{"formula": "germanium diselenide", "sg": "#164", "case": "free-standing 2D crystal, 2 monolayers", "xc": "PBE+D3(BJ)", "E_vac − EF [eV]": 5.5}